formula  symmetry  method  remark  result
Ga2S5  C2/m  MACE-MPA-0+D3(BJ) (machine-learned potential)  -  G_VRH 17.67 GPa; VRH-averaged elastic modulus E 44.36 GPa; max. Γ phonon freq. (computed cell) 419.1 1/cm; VRH Poisson's ratio 0.255
Hf2InB2  Cmmm  PET-MAD-S 1.6 (machine-learned potential)  doubtful: it relaxed to a cell whose proportions differ from the given one's by over 8%  G_VRH 57.60 GPa; VRH-averaged elastic modulus E 148.2 GPa; VRH Poisson's ratio 0.286; longitudinal sound velocity vl (polycrystalline) 4.226 km s⁻¹; transverse sound velocity vt of the polycrystalline aggregate 2.312 km s⁻¹; Debye temperature ΘD from the average sound velocity 309.8 K
Hg7S2Se2Te3  R3m  DFT (PBEsol)  -  G_VRH 13.59 GPa; VRH-averaged elastic modulus E 37.22 GPa; elastic modulus C11 70.14 GPa; elastic modulus C12 37.55 GPa; elastic modulus C13 33.86 GPa; elastic modulus C33 78.35 GPa
Hf4ZnAlN2  P-6m2  SevenNet-0 (machine-learned potential)  -  G_VRH 55.66 GPa; VRH-averaged elastic modulus E 147.8 GPa; elastic modulus C11 229.0 GPa; elastic modulus C12 99.42 GPa; elastic modulus C13 111.7 GPa; elastic modulus C33 187.1 GPa
SrCdSi  I-4m2  PET-MAD-S 1.6 (machine-learned potential)  -  G_VRH 30.12 GPa; VRH-averaged elastic modulus E 74.45 GPa; elastic modulus C11 76.63 GPa; elastic modulus C12 29.59 GPa; elastic modulus C13 24.93 GPa; elastic modulus C33 115.7 GPa
Y2Cu3Si  R-3m  PET-OMat-S (machine-learned potential)  -  G_VRH 40.13 GPa; VRH-averaged elastic modulus E 104.8 GPa; elastic modulus C11 152.2 GPa; elastic modulus C12 64.78 GPa; elastic modulus C13 60.08 GPa; elastic modulus C33 137.8 GPa
BaAg2InSn  I-4m2  PET-MAD-S 1.6 (machine-learned potential)  -  G_VRH 14.16 GPa; VRH-averaged elastic modulus E 38.49 GPa; elastic modulus C11 69.18 GPa; elastic modulus C12 19.72 GPa; elastic modulus C13 45.02 GPa; elastic modulus C33 62.48 GPa
Rh2CdIn3  Fmmm  MACE-MPA-0 (machine-learned potential)  -  G_VRH 42.70 GPa; VRH-averaged elastic modulus E 109.2 GPa; max. Γ phonon freq. (computed cell) 206.8 1/cm; enthalpy of mixing ΔH_mix from the I4/mcm end members RhIn2 and RhCd2 -15.96 meV atom⁻¹; VRH Poisson's ratio 0.279; longitudinal sound velocity vl (polycrystalline) 4.058 km s⁻¹
Al4BP5  R3m  GFN1-xTB (tight binding)  -  G_VRH 37.93 GPa; VRH-averaged elastic modulus E 98.47 GPa; elastic modulus C11 131.2 GPa; elastic modulus C12 61.81 GPa; elastic modulus C13 44.91 GPa; elastic modulus C33 165.9 GPa
Ag2PbTe3  Imm2  PET-OMat-S (machine-learned potential)  -  G_VRH 7.96 GPa; VRH-averaged elastic modulus E 22.19 GPa; VRH Poisson's ratio 0.394; longitudinal sound velocity vl (polycrystalline) 2.695 km s⁻¹; transverse sound velocity vt of the polycrystalline aggregate 1.125 km s⁻¹; Debye temperature ΘD from the average sound velocity 115.3 K
In2AlAs2Bi  Imm2  PET-OMat-S (machine-learned potential)  -  G_VRH 21.32 GPa; VRH-averaged elastic modulus E 55.17 GPa; VRH Poisson's ratio 0.294; longitudinal sound velocity vl (polycrystalline) 3.632 km s⁻¹; transverse sound velocity vt of the polycrystalline aggregate 1.962 km s⁻¹; Debye temperature ΘD from the average sound velocity 208.1 K
TiRhGa  P63/mmc  PET-OMAD-S (machine-learned potential)  -  G_VRH 30.20 GPa; VRH-averaged elastic modulus E 85.42 GPa; elastic modulus C11 271.3 GPa; elastic modulus C12 153.2 GPa; elastic modulus C13 96.13 GPa; elastic modulus C33 266.9 GPa
CaAl3Au4  P4/mmm  PET-MAD-S 1.6 (machine-learned potential)  -  G_VRH 20.30 GPa; VRH-averaged elastic modulus E 56.90 GPa; elastic modulus C11 135.2 GPa; elastic modulus C12 72.64 GPa; elastic modulus C13 79.21 GPa; elastic modulus C33 136.2 GPa
InAl2GaTeSe3  Cm  PET-OMat-S+D3(BJ) (machine-learned potential)  -  G_VRH 14.12 GPa; VRH-averaged elastic modulus E 35.88 GPa; max. Γ phonon freq. (computed cell) 362.1 1/cm; enthalpy of mixing ΔH_mix from the Cm end members InGa3TeSe3 and InAl3TeSe3 -14.27 meV atom⁻¹; VRH Poisson's ratio 0.270
CsVCl6  F-43m  MACE-MPA-0 (machine-learned potential)  -  G_VRH 0.57 GPa; VRH-averaged elastic modulus E 1.54 GPa; elastic modulus C11 2.38 GPa; elastic modulus C12 1.46 GPa; elastic modulus C44 0.66 GPa; VRH Poisson's ratio 0.355
SrRhO6I  P312  MACE-MPA-0+D3(BJ) (machine-learned potential)  -  G_VRH 37.43 GPa; VRH-averaged elastic modulus E 97.70 GPa; elastic modulus C11 166.9 GPa; elastic modulus C12 74.16 GPa; elastic modulus C13 49.03 GPa; elastic modulus C33 104.2 GPa
BiInSb2Se6  Cm  rVV10  -  G_VRH 17.95 GPa; VRH-averaged elastic modulus E 46.25 GPa; VRH Poisson's ratio 0.288
Mg2AuCu3  R-3m  SevenNet-0 (machine-learned potential)  -  G_VRH 31.14 GPa; VRH-averaged elastic modulus E 84.66 GPa; elastic modulus C11 141.7 GPa; elastic modulus C12 73.96 GPa; elastic modulus C13 78.01 GPa; elastic modulus C33 161.5 GPa
LiY2RuO6  P2_1/c  SevenNet-l3i5 (machine-learned potential)  not the ground state  G_VRH 51.56 GPa; VRH-averaged elastic modulus E 134.8 GPa; VRH Poisson's ratio 0.307; longitudinal sound velocity vl (polycrystalline) 5.840 km s⁻¹; transverse sound velocity vt of the polycrystalline aggregate 3.082 km s⁻¹; Debye temperature ΘD from the average sound velocity 452.1 K
MnAlSn  Pnma  DFT (PBEsol)  -  G_VRH 82.21 GPa; VRH-averaged elastic modulus E 205.8 GPa; VRH Poisson's ratio 0.252; longitudinal sound velocity vl (polycrystalline) 5.816 km s⁻¹; transverse sound velocity vt of the polycrystalline aggregate 3.351 km s⁻¹
MgCd3Sn2O8  R-3m  DFT (PBEsol)  -  G_VRH 41.92 GPa; VRH-averaged elastic modulus E 114.5 GPa; elastic modulus C11 196.6 GPa; elastic modulus C12 111.4 GPa; elastic modulus C13 108.8 GPa
LiSnBi  R-3m  SevenNet-0 (machine-learned potential)  -  G_VRH 8.56 GPa; VRH-averaged elastic modulus E 23.56 GPa; elastic modulus C11 43.32 GPa; elastic modulus C12 26.56 GPa; elastic modulus C13 26.42 GPa; elastic modulus C33 39.53 GPa
CdInSbSe  R3m  PET-OMAD-S (machine-learned potential)  -  G_VRH 19.15 GPa; VRH-averaged elastic modulus E 50.14 GPa; elastic modulus C11 74.33 GPa; elastic modulus C12 31.21 GPa; elastic modulus C13 26.22 GPa; elastic modulus C33 78.01 GPa
SrZrPb2O7  C2  SevenNet-l3i5 (machine-learned potential)  -  G_VRH 45.14 GPa; VRH-averaged elastic modulus E 116.3 GPa; VRH Poisson's ratio 0.289; longitudinal sound velocity vl (polycrystalline) 4.575 km s⁻¹; transverse sound velocity vt of the polycrystalline aggregate 2.494 km s⁻¹; Debye temperature ΘD from the average sound velocity 338.3 K